Q: What does PET-OMat-S (machine-learned potential) give for Li4SeS (space group R-3m) ((1,1) superlattice)?
A: The bulk modulus is 38 GPa.

Q: What does MS2 give for NaCl-type SrTe (under 1 GPa)?
A: The mean electron mass is 0.35 m_e.

Task: estimate the PW91 result for TiWN (space group I41md).
Answer: density of states within about 0.2 eV of the Fermi level 0.567 states/eV per atom

Q: What does WC give for anti-CdI2-type Ta2C?
A: The density of states within about 0.2 eV of the Fermi level is 0.237 states/eV per atom and the mean Fermi velocity is 4.192 10⁵ m/s.